[r²SCAN ΔSCF] amorphous InGaZnO4 of low density (5.24 g/cm³), hydroxyl's O at interstitial H (charge +1) (remark: a learned potential made the glass; without the cell's charged background, about 0.2 eV higher per unit of positive charge; some sites aren't minima in HSE06; some sites include a lasting rearrangement of the glass): mean O 1s core-level binding-energy shift over 31 sites (relative to the O mean in the defect-free film) = 1.60 eV, O 1s chemical shift with respect to the average O 1s binding energy in the defect-free film, lowest of 31 sites = 0.50 eV, O 1s chemical shift with respect to the average O 1s binding energy in the defect-free film, highest of 31 sites = 2.22 eV, ΔEB(O 1s) averaged over the 5 sites with a first coordination shell of 1 Ga and 1 Zn, measured from the mean O value in the film without defects = 1.57 eV, mean O 1s binding energy of the 4 sites bound to 2 In minus that of all O atoms in the defect-free film = 1.12 eV, ΔEB(O 1s) averaged over the 6 sites with a first coordination shell of 2 In and 1 Zn, measured from the mean O value in the film without defects = 1.38 eV